formula, symmetry, case, functional, result
trigonal HfPoS, #156, -, r²SCAN+rVV10, geometric thickness of one layer (without vdW radii) 3.23 Å; strain ε of the layer when freed from the bulk 0.3 %; repeat distance per layer in the bulk 6.50 Å; shortest interlayer contact 3.92 Å
orthorhombic La3BO3N2, #62, "C(N) defect, Wyckoff 4c, x = 0.24, y = 0.25, z = 0.3", r²SCAN with HSE06 band edges, "ZPL energy for hole capture by the -1 charge state 1.56 eV; Franck–Condon shift for hole capture at charge -1 0.65 eV; average phonon energy for hole capture in charge state -1 60 meV; HR factor S, lower limit (h⁺ capture, charge state -1) 10.9; classical hole capture barrier (q = -1) 0.31 eV; emission maximum assuming radiative hole capture by a center of charge -1 0.90 eV"